formula, system, functional, remark, result
AlMe2(OiPr) adsorbed on a free monolayer of WSe2, "intact molecule, surface coverage 0.66 nm^-2", HSE06-D3//r2SCAN+rVV10, "not checked against measurements; counts from the monomer, though the vapour can be largely dimers", adsorption energy (negative if bound) -1.02 eV
non-crystalline In–Ga–Zn oxide with [In]:[Ga]:[Zn] = 1:3:6, "Zn atom (with a share of the trapped electrons; neighbours O at 1.94, 1.94 and 2.37 Å; nearest metal Ga at 2.36 Å; 1.82 Å from the defect) at an O vacancy with one H 4.0 Å away (charge -1; as H on metal; the missing O was bonded to 2 Ga and 2 Zn; the metals nearest to the vacant site are Ga at 1.3 Å, Zn at 1.8 Å, Zn at 2.0 Å, Zn at 3.1 Å and Ga at 3.6 Å)", r2SCAN ΔSCF, "not checked against measurements; a learned potential made the glass; metals trap two of the electrons, and in HSE06 such forms are almost never as stable as charge +1; includes a lasting rearrangement of the glass; without the cell's charged background, about 0.2 eV higher per unit of positive charge", Zn 2p core-level shift (CLS) from the mean Zn binding energy in the pristine film 0.38 eV
"NH₂/NH-terminated β-Si₃N₄(0001) (6.0 NH₂ nm⁻², 6.0 NH nm⁻²)", "band of the symmetric N-H stretch of weakly hydrogen-bonded NH2 bonded to Si (one mode per cell) at the reacting site after the step Ru(chd)(CO)3 → Ru(chd)(CO)2* + CO (chd = 1,3-cyclohexadiene), 1.5 nm² surface cell", rev-vdW-DF2, not checked against measurements; the product may have lower forms, IR intensity per cell with the field normal to the surface 5.0 km/mol
Q³ α-cristobalite SiO₂(101) surface (4.9 SiOH nm⁻²), "band of the bend of OH bonded to Si (mixed with the Si-O stretch of OH bonded to Si; one mode per cell) at the reacting site after the step O-HfBr3* + H2S → O-HfBr2(SH)* + HBr (earlier: HfBr4 binds at O-H and loses Br as HBr), 1.6 nm² surface cell", rev-vdW-DF2, such values missed their lab check in r2SCAN+rVV10; the product may have lower forms, harmonic wavenumber 1001 cm⁻¹